Simulation summary

- monoclinic TiNi4Ga (C2/m): HSE06 theoretical VBM–CBM gap 0.00 eV
- tetragonal Na3H2At (I4/mmm): HISS+SOC theoretical VBM–CBM gap 4.05 eV
- Ba2Cu3AgO4 (C2/m), +2% uniaxial strain along [010], other dimensions held: LDA theoretical VBM–CBM gap 1.47 eV
- tetragonal In2BP3 (I-4m2): LDA theoretical VBM–CBM gap 0.26 eV